Calculated properties

outward diffusion of H at the Cu(100) surface, the most weakly bound atom of an adsorbed layer of 15.4 H atoms/nm² (9 per cell), with the others left on the surface, from its most stable site 2.15 to 4.3 Å deep to that up to 2.15 Å deep, no tunneling by BEEF-vdW + harmonic transition-state theory on rescaled rev-vdW-DF2 geometries and vibrations (remark: not checked against measurements; metastable, as a structure with another adatom moved lies lower; the saddle leads to a state with another adatom moved) => log10 k (k in s⁻¹) at 200 °C 11.0, log10 k (k in s⁻¹) at 300 °C 11.3, log10 k (k in s⁻¹) at 400 °C 11.6
Si–O bond cleavage in the low-k organosilicate cluster model Si(CH3)2(OH)–OSiH3 by OH⁻ with N(CH3)4⁺ in aqueous solution, extra explicit H2O: 3, etchant: 1 mol/L, preassociated, mechanism: associative by PBE0-D3(BJ)/SMD//B3LYP-D4 (remark: this method missed its lab check) => reactant-complex free energy at 25 °C, referenced to the free reactants -11.4 kJ/mol, Gibbs free energy change at 25 °C from the separated reactants to transition state 1 (Si-O bond-forming step) 58.4 kJ/mol, Gibbs free energy of the intermediate (adduct) relative to the separated reactants at 25 °C 50.0 kJ/mol, relative free energy of TS2 at 25 °C (Si-O cleavage, separated reactants taken as zero) 56.9 kJ/mol, Gibbs energy ΔG of the post-reactive complex relative to the reactants at infinite separation (25 °C) -14.1 kJ/mol
single antimony atom on the (0001) face of zirconium by transition-state theory on r2SCAN+rVV10 with PBEsol's prefactor (remark: this method missed its lab check on barriers; the slab's magnetism may be an artefact; only a scale, as the barrier is under 3 kT) => jump rate per path along the easiest diffusion direction at 100 °C 1.7e+11 s⁻¹, jump rate per path along the easiest diffusion direction at 250 °C 3.7e+11 s⁻¹, jump rate per path along the easiest diffusion direction at 400 °C 5.7e+11 s⁻¹
α-Al2O3, C(Al)-Y(Al) pair, charge +2, spin 1/2, about C1 symmetry, nucleus: Al with 5 O at 1.80 to 1.95 Å, 1.85 Å from the atom with the most spin by r2SCAN on HSE06 geometries => e²qQ/h of ²⁷Al 6.03 MHz, local spin population from Voronoi analysis -0.003 electrons
amorphous Ga-Zn oxide (Ga:Zn = 1:2), O atom (bonded to 1 Ga and 2 Zn; 3.68 Å from the defect) at an O vacancy (charge 0; the missing O was bonded to 1 Ga and 2 Zn; nearest metals Ga at 1.5 Å, Zn at 1.5 Å, Zn at 2.1 Å, Ga at 3.2 Å and Zn at 3.4 Å) by DFT-r2SCAN (remark: not checked against measurements; a learned potential made the glass; with the core hole its sign may differ) => O 1s XPS binding energy shift (initial-state approximation) referenced to the mean of all O sites in the defect-free film 0.22 eV, defect-induced initial-state shift in the O 1s binding energy of the same atom 0.12 eV
ordered Hf0.5Zr0.5O2 (Pc), Mg(Hf)-Ti(Hf) pair, polar orthorhombic phase, Hf and Zr in alternate (001) planes, charge -1, spin 1/2, about C1 symmetry, nucleus: O with 1 Mg at 2.10 Å, 1 Hf at 2.28 Å and 1 Zr at 2.29 Å, with the most spin by DFT-HSE06 (remark: this charge is never the stable one) => spin-up minus spin-down p occupation in the atom's PAW sphere 0.692 electrons
ZrF2* → ZrF* + F* on D0₂₃-ZrAl3(110), Al-terminated by harmonic transition-state theory on rev-vdW-DF2 (remark: this method missed its lab check on barriers; the saddle has no imaginary mode on a rigid slab) => log10(k_1/s⁻¹), forward step, T = 200 °C 3.3, log10(k_1/s⁻¹), forward step, T = 300 °C 5.0, log10(k_1/s⁻¹), forward step, T = 400 °C 6.2, log10 of the reverse rate coefficient in s⁻¹ per surface site at 300 °C, for unit coverages of the reacting species 6.2
monoclinic ZrO2 (P21/c), F on O's site next to Nb on Zr's site, charge 0, spin 1, on the O site with 3 Zr at a mean 2.09 Å, about C1 symmetry, nucleus: Nb with 6 O at 2.09 to 2.28 Å and 1 F at 2.22 Å, part of the defect and with the most spin by PBEsol on HSE06 geometries => local spin population from Voronoi analysis 1.307 electrons
otherwise H-covered Si(110), band of the Si-H stretch of SiH bonded to two Cl and Ge (one mode per cell) at the reacting site after the step SiHCl3(g) → SiHCl2* + Cl* (at two bonded surface atoms (bare Ge and bare Ge)), 1.3 nm² cell by rev-vdW-DF2 (remark: the product may have lower forms) => average length of the stretching bonds 1.486 angstrom
HfO2/SiO2 on strained Si0.75Ge0.25(001) lattice-matched in plane to Si, O atom (bonded to 2 Si at 1.58 to 1.74 Å with an angle of 141°; 2.7 Å from the defect's centre; 2.5 Å into the amorphous SiO2 from the Si0.75Ge0.25/SiO2 interface at the channel's upper face) at a Si dangling bond (backed by one Ge, one O and one Si) with added O (charge -1; 0.3 Å into the amorphous SiO2 from the Si0.75Ge0.25/SiO2 interface at the channel's upper face) in a stack by PBEsol ΔSCF on HSE06 geometries (remark: atoms' shifts narrowly missed their lab check; one small model of the interface; the alloy is an ordered stand-in) => O 1s binding energy shift with respect to the average peak position within the amorphous SiO2 on top of the channel without the defect -1.70 eV, initial-state part of the O 1s shift relative to the mean line inside the amorphous SiO2 on the channel's upper face without the defect -1.48 eV, relaxation (final-state) component of the O 1s BE shift with respect to the mean line in the undefected amorphous SiO2 on the channel's upper face -0.22 eV
Σ5 (310)[001] symmetric tilt coincidence-site-lattice boundary in CsCl-type RhAl with Ag occupying the Rh site, 0.84 nm² per solute atom by RPBE (remark: not checked against measurements) => minimum segregation energy over all sites, relative to a substitutional site in bulk RhAl (negative if bound) -1.30 eV
As dangling-bond defect (Ga2In back-bonded) in the near-interface region of the Al2O3/In0.5Ga0.5As(110) stack, 1.0 Å into the In0.5Ga0.5As from interface 1, the upper (110) face of In0.5Ga0.5As against Al2O3, total charge 0, reaction: among the atoms of As• + HCl, a step that breaks As-Ga, Al-O, Al-O, Al-O, Al-Cl and O-H and forms As-Cl, Ga-O, Al-O, Al-H, O-Al, Al-O and Al-H by RPBE (remark: one path at one site in one model; may include a change elsewhere in the stack; the reactants have a lower arrangement; not checked against measurements) => initial-state energy, E_IS, with the lone neutral dangling bond and HCl in the gas phase as the energy zero 1.52 eV
gas-phase dissociation SbH2(OSiMe3) → SbH2 + OSiMe3 by PBE0-D3(BJ)//ωB97X-D3(BJ) (remark: not checked against measurements) => bond dissociation energy at 0 K 3.27 eV
N_O in amorphous In-Zn oxide (In:Zn = 1:2), O site coordinated by two Zn (1.94, 2.32 Å) and two In (2.17, 2.17 Å) in the pristine host by HISS (remark: a learned potential made the glass; not checked against measurements, and a related check on crystals missed; a single hole may be bound too weakly; one site in one model; includes a lasting rearrangement of the glass) => effective correlation energy U 1.23 eV
zircon-type HfSiO4, P(Si)-P(Si) pair, charge +1, spin 1/2, about C1 symmetry, nucleus: O with 1 P at 1.61 Å and 2 Hf at 2.23 to 2.28 Å, 1.61 Å from the atom with the most spin by DFT-HSE06 (remark: this charge is never the stable one) => ¹⁷O A_iso -16.5 MHz, ¹⁷O dipolar hyperfine coupling T (A∥ = a_iso + 2T) -3.94 MHz, ¹⁷O nuclear quadrupole coupling e²Qq/h -5.93 MHz, EFG asymmetry parameter η 0.40, local spin population from Voronoi analysis 0.023 electrons, atomic s spin population ρ_s (PAW sphere) 0.002 electrons
InGaZnO4, O recoil, layered, Ga/Zn-ordered structure, axes b < a < c, bonded to 3 In and 1 Zn, 182-atom cell at 0 K, kicked about 3° off [001], 60° from pointing at a bonded neighbour, on a line that passes 1.7 Å from the Zn atom 4.1 Å ahead by r2SCAN molecular dynamics (remark: this method missed its lab check in oxides; may be off, as a trajectory didn't conserve energy well; from the kinematics of one head-on collision with a free atom) => kinematic threshold energy E_th of incident Xe ions for any lasting lattice damage 35.4 eV, minimum incident electron energy to transfer the threshold displacement energy (any surviving defect) 91.7 keV
fluorinated (-111) face of monoclinic-phase HfO2 carrying 18.3 fluorine atoms per square nanometer, surface Hf atom (bonded to 4 F and 4 O, and to N of the adsorbate; 2.5 Å below the adsorbate-free surface's top heavy atom) beside intact adsorbed benzotriazole, surface concentration Γ = 0.76 nm⁻² by r2SCAN on r2SCAN+rVV10 geometries (remark: the surface is metastable, as it has a lower form; a bond of the surface opens) => ground-state QTAIM charge of Hf 2.73 e, Hf Bader charge (core-hole state, incl. hole charge) 2.87 e
TaN(100) (cubic, clean, distorted), N atom (bonded to 2 C and Hf) of intact adsorbed Hf(NEtMe)4, surface concentration Γ = 0.65 nm⁻² by r2SCAN ΔSCF on r2SCAN+rVV10 geometries (remark: not checked against measurements; the thin slab distorts; the surface is metastable, as it has a lower form; the slab is probably too thin, so it may be 0.4 eV off) => initial-state part of the N 1s shift (relative to N bonded to 2 C and Hf in gaseous Hf(NEtMe)4, after adding the adsorbate-free surface's work function) 1.07 eV
h-BN (P63/mmc), C on B's site next to Mg on B's site, at the measured lattice, charge +1, spin 1/2, about C1 symmetry, nucleus: N with 2 B at 1.40 to 1.41 Å and 1 Mg at 1.94 Å, 2.66 Å from the atom with the most spin by DFT-HSE06 => spin-up minus spin-down p occupation in the atom's PAW sphere 0.189 electrons
GaN (P63mc) with P on 2.78% of the N sites (1.2×10²¹ cm⁻³), periodic array of neutral dopants, at the undoped r2SCAN lattice by DFT-r2SCAN (remark: not checked against measurements) => average relative change in lattice parameter for an unconstrained cell 0.581 %, relative change in lattice parameter c on relaxing the cell 0.611 %, eigenstrain perpendicular to the c axis 0.566 %, ratio of linear lattice strain to dopant concentration, ε/N 4.76 Å^3, calculated band gap change due to dopant-induced lattice strain alone -0.118 eV
β-Ga2O3 (C2/m), Se on O's site, on the O site with 4 Ga neighbours at a mean 2.01 Å, net spin 1 μB at charge +5 and 0 μB at charge +4 by DFT-HSE06 (remark: it has rearranged away from the named sites; one charge is never the lowest (negative U); an unsure charge correction; such barriers missed their lab check, and real ones can be far lower) => Marcus-theory energy barrier to electron capture, initial charge +5 1.00 eV
polar orthorhombic HfO2 (space group 29) with cation-site In at 6.25% and compensating O vacancies on 1.56% of the O sublattice, +2% biaxially strained (111) film, disorder represented by a single Hf30In2O63 SQS, concerted polarization flip via Pbcm as the oxygens pass between cations from one side of their plane to the other by DFT-r2SCAN (remark: not checked against measurements) => polarization switching barrier 208.7 meV per formula unit, energy difference between the reversed and initial states at fixed dopant positions 13.1 meV per formula unit, switched charge density along c divided by two (P_s) 72.8 μC/cm2
PtCl2(CO)2 adsorbed on Si-terminated PtSi(011) (axes b < a < c) precovered with 3.8 N(CH3)2 per nm², in-plane cell area 1.58 nm² by rev-vdW-DF2 (remark: an adsorbed state may be short-lived; it may split as it lands) => Bader charge on the adsorbate (net) -1.40 e, work function shift upon adsorption 0.98 eV, largest harmonic frequency of the adsorbed species 2046 1/cm
Ru(10-10) with its terrace covered by 6.5 Cl per nm², etch step *RuO2Cl + *Cl → RuO2Cl2(g) (the Ru is an adatom, and takes Cl from the terrace), surface area of 0.92 nm² per cell by rev-vdW-DF2//r2SCAN+rVV10 (remark: not checked against measurements; its electronic state is in doubt; r2SCAN+rVV10's magnetism here may be an artefact; the product is barely a minimum) => reaction energy with the products still adsorbed 0.76 eV, energy change on desorption of the gaseous product 4.74 eV